| Crystal | Symmetry | System | Functional | Remark | Result |
|---|---|---|---|---|---|
| HfNb2TiO8 | Cmm2 | -1.5% [001] uniaxial strain | LDA | doubtful | electronic DOS in a window of about ±0.4 eV centered on the Fermi energy 0.514 states/eV per atom |
| Pb6C5Ge | P3m1 | - | LDA | doubtful: this method may have relaxed the cell to another structure than the given one | electronic DOS in a window of about ±0.4 eV centered on the Fermi energy 0.289 states/eV per atom |
| Li4MoFe3P4 | Amm2 | -1% biaxial strain in the (100) plane | PBE | - | electronic DOS in a window of about ±0.4 eV centered on the Fermi energy 0.494 states/eV per atom; DOS spin polarization near EF -30.41 %; max. atomic spin moment ms 1.381 μ_B; strain energy 1.294 meV atom⁻¹; mean in-plane stress σ∥ (positive = tensile) -1.431 GPa |
| Mo3ReTe8 | Pmm2 | - | PBEsol | - | electronic DOS in a window of about ±0.4 eV centered on the Fermi energy 0.237 states/eV per atom |
| WMoAl10 | P312 | -0.75% [1-100] uniaxial strain | r²SCAN | - | electronic DOS in a window of about ±0.4 eV centered on the Fermi energy 0.167 states/eV per atom; strain energy 0.684 meV atom⁻¹; stress along the uniaxial loading direction (positive for tension) -1.946 GPa |
| Fe7CoPdNi5 | P4mm | - | PBEsol | - | electronic DOS in a window of about ±0.4 eV centered on the Fermi energy 0.912 states/eV per atom; DOS spin polarization near EF -33.27 %; max. atomic spin moment ms 2.658 μ_B |
| B3Al3PSb5 | P3m1 | - | PBE | - | electronic DOS in a window of about ±0.4 eV centered on the Fermi energy 0.096 states/eV per atom |
| AgPd6AuSn4 | P-3m1 | - | PBE | doubtful | electronic DOS in a window of about ±0.4 eV centered on the Fermi energy 0.376 states/eV per atom |
| VPtS2Se2 | P3m1 | - | r²SCAN | - | electronic DOS in a window of about ±0.4 eV centered on the Fermi energy 0.421 states/eV per atom; DOS spin polarization near EF 69.80 %; max. atomic spin moment ms 1.426 μ_B |
| MgRuSn4 | I4/mcm | (001) in-plane biaxial strain of -2.4% | r²SCAN | - | electronic DOS in a window of about ±0.4 eV centered on the Fermi energy 0.198 states/eV per atom |
| W3MoGeSi7 | Imm2 | - | revPBE | - | electronic DOS in a window of about ±0.4 eV centered on the Fermi energy 0.137 states/eV per atom |
| TaW2Mo3C6 | P3m1 | - | r²SCAN | - | electronic DOS in a window of about ±0.4 eV centered on the Fermi energy 0.267 states/eV per atom |
| Zr2WVO8 | Cmmm | - | WC | - | electronic DOS in a window of about ±0.4 eV centered on the Fermi energy 0.463 states/eV per atom; DOS spin polarization near EF 69.43 %; max. atomic spin moment ms 2.122 μ_B |
| Zr4SSe6Te | P3m1 | (0001) in-plane biaxial strain of -1% | PBE+D3(BJ) | - | electronic DOS in a window of about ±0.4 eV centered on the Fermi energy 0.193 states/eV per atom; strain energy 1.934 meV atom⁻¹; mean in-plane stress σ∥ (positive = tensile) -1.295 GPa |
| MoTe2 | P21/m | - | LAK | - | electronic DOS in a window of about ±0.4 eV centered on the Fermi energy 0.263 states/eV per atom |
| B6N5P | Cm | - | rev-vdW-DF2 | doubtful | electronic DOS in a window of about ±0.4 eV centered on the Fermi energy 0.110 states/eV per atom |
| CaCr4S8 | R-3m | magnetic ordering: ferromagnetic | LDA | doubtful | electronic DOS in a window of about ±0.4 eV centered on the Fermi energy 0.552 states/eV per atom; DOS spin polarization near EF 91.14 % |
| Na2NiCl4 | I41/amd | spins alternating (001) planes | PBE | doubtful | electronic DOS in a window of about ±0.4 eV centered on the Fermi energy 0.504 states/eV per atom |
| MoRuN2 | Cmc21 | - | r²SCAN | - | electronic DOS in a window of about ±0.4 eV centered on the Fermi energy 0.577 states/eV per atom |
| Pd3Ni4Ge4Si | I4mm | +2% biaxial strain in the (001) plane, other dimensions held | r²SCAN | - | electronic DOS in a window of about ±0.4 eV centered on the Fermi energy 0.412 states/eV per atom; strain energy 10.09 meV atom⁻¹; mean in-plane stress σ∥ (positive = tensile) 5.799 GPa |
| Ti6CN5 | C2/m | (001) in-plane biaxial strain of +3% | WC | - | electronic DOS in a window of about ±0.4 eV centered on the Fermi energy 0.416 states/eV per atom |
| Mn5Si3 | P63/mcm | on the lattice of Nb5Si3 | PBEsol | doubtful: the average over energy may be far from the value at the Fermi level itself, and can even change the other way | electronic DOS in a window of about ±0.4 eV centered on the Fermi energy 0.737 states/eV per atom |
| Si11C | Pm | - | LDA | - | electronic DOS in a window of about ±0.4 eV centered on the Fermi energy 0.062 states/eV per atom |
| PtCoNi2Si8 | R3m | at 6 GPa | PW91 | - | electronic DOS in a window of about ±0.4 eV centered on the Fermi energy 0.227 states/eV per atom |